Simulation summary

We ran r2SCAN on Li2ZrN2 (P-3m1) and found that its ε∞ (r2SCAN) is 6.81.
When KZnP (P6₃/mmc) is calculated with r2SCAN, the ε∞ (r2SCAN) is 6.87.
When ZnIn2Se2S2 (P-42m) is calculated with r2SCAN, the ε∞ (r2SCAN) is 6.23.
When BWO (Pca2₁) is calculated with r2SCAN, the ε∞ (r2SCAN) is 5.68.
We ran r2SCAN on CdGaON (Pca2₁) and found that its ε∞ (r2SCAN) is 5.70.
Experiment gives ZnTe (F-43m) an electronic permittivity of 7.3 (zincblende). We ran r2SCAN on zinc telluride and found that its ε∞ (r2SCAN) is 7.82.
When Ba2CaTeO6 (Fm-3m) is calculated with r2SCAN, the ε∞ (r2SCAN) is 3.67.
When Bi₃SbO₇ (Cmcm) is calculated with r2SCAN, the ε∞ (r2SCAN) is 5.82.